rVV10 run on W4MoS6Te4 in Cm, no. 8, nanosheet, 2 layers finished: reciprocal of the direction-averaged inverse hole effective mass = 2.050 m0
r2SCAN run on AlIn3O6 in Imm2, no. 44 (remark: doubtful) finished: reciprocal of the direction-averaged inverse hole effective mass = 3.077 m0
AM05 run on KCdBiCl6 in P312 (remark: doubtful) finished: reciprocal of the direction-averaged inverse hole effective mass = 5.411 m0
PBEsol run on Ir2SbAsS2 in P21 finished: reciprocal of the direction-averaged inverse hole effective mass = 0.473 m0, ΔE_mix vs. P213 IrSbS and P213 IrAsS = 30.53 meV per atom
PBEsol run on Al5AsSb4 in Imm2, no. 44 finished: reciprocal of the direction-averaged inverse hole effective mass = 0.307 m0, arithmetic mean of the Voigt and Reuss shear moduli = 30.61 GPa, E_Hill = 77.79 GPa, isotropic Poisson ratio (VRH) = 0.271, hardness (Vickers, empirical estimate) = 4.622 GPa
r2SCAN+D3(BJ) run on CaThI6 in C2/m, no. 12 finished: reciprocal of the direction-averaged inverse hole effective mass = 1.273 m0
MS0 run on Pb2SnSeTe2 in P3m1, no. 156 (remark: doubtful) finished: reciprocal of the direction-averaged inverse hole effective mass = 0.077 m0
PBEsol run on SrHOBr in P6_3mc, no. 186 finished: reciprocal of the direction-averaged inverse hole effective mass = 1.242 m0, arithmetic mean of the Voigt and Reuss shear moduli = 14.81 GPa, E_Hill = 39.21 GPa, elastic constant C11 = 65.15 GPa, elastic constant C12 = 30.27 GPa
HSE06 run on MgBeSi2AsP3 in P1 finished: reciprocal of the direction-averaged inverse hole effective mass = 0.353 m0, ΔE_mix vs. I-4 MgBeSi2As4 and I-4 MgBeSi2P4 = 3.377 meV per atom
PBEsol run on CsMgAgS2 in Cmme, no. 67 (remark: doubtful) finished: reciprocal of the direction-averaged inverse hole effective mass = 0.563 m0
rVV10 run on Ga2Te3Se2 in C2/m, no. 12 (remark: doubtful) finished: reciprocal of the direction-averaged inverse hole effective mass = 0.502 m0
r2SCAN run on Li4OBrCl in Cmcm (remark: doubtful) finished: reciprocal of the direction-averaged inverse hole effective mass = 3.277 m0
r2SCAN run on Cs2BeO2 in C2/m, no. 12 finished: reciprocal of the direction-averaged inverse hole effective mass = 4.298 m0
r2SCAN run on BaMgS2O8 in R-3 finished: reciprocal of the direction-averaged inverse hole effective mass = 2.815 m0, arithmetic mean of the Voigt and Reuss shear moduli = 38.49 GPa, E_Hill = 94.98 GPa, elastic constant C11 = 127.1 GPa, elastic constant C12 = 30.93 GPa, elastic constant C13 = 41.02 GPa
r2SCAN+SOC run on Ba2PI in R-3m, no. 166 finished: reciprocal of the direction-averaged inverse hole effective mass = 1.644 m0
r2SCAN+rVV10 run on ScGeSbTe4 in Cm finished: reciprocal of the direction-averaged inverse hole effective mass = 0.232 m0
r2SCAN-L run on Na2ThAs2 in P-3m1, no. 164 (remark: doubtful) finished: reciprocal of the direction-averaged inverse hole effective mass = 1.056 m0
r2SCAN run on RbZnAuTe2 in Cmme, no. 67 finished: reciprocal of the direction-averaged inverse hole effective mass = 0.560 m0
TASK run on AcZnAsO in P4/nmm, no. 129 finished: reciprocal of the direction-averaged inverse hole effective mass = 0.395 m0
HSE06 run on NaInSe2 in R-3m, no. 166 finished: reciprocal of the direction-averaged inverse hole effective mass = 0.567 m0
GLLB-SC run on As2Se3 in P-3m1 finished: reciprocal of the direction-averaged inverse hole effective mass = 0.465 m0
AM05 run on Pb4SnSe4Te in R-3m, no. 166 (remark: doubtful) finished: reciprocal of the direction-averaged inverse hole effective mass = 0.103 m0
rVV10 run on CaMnCl6 in C2, no. 5, nanosheet, 2 layers (remark: doubtful) finished: reciprocal of the direction-averaged inverse hole effective mass = 7.059 m0
rev-vdW-DF2 run on KLiCu2Cl4 in I222, no. 23 finished: reciprocal of the direction-averaged inverse hole effective mass = 1.405 m0